crystal & case & functional & remark & quadrupole coupling eQVzz/h of ¹⁷O [MHz] & net spin on the atom (in its Voronoi cell) [electrons] \\
\hline
monoclinic hafnium oxide & nearest-neighbor Ba_Hf–W_Hf pair, charge +1, spin 1/2, about C1 symmetry, nucleus: O with 3 Hf at 2.05 to 2.12 Å, 2.65 Å from the atom with the most spin & r2SCAN on HSE06 geometries & a lower, rearranged state exists & -0.55 & 0.029 \\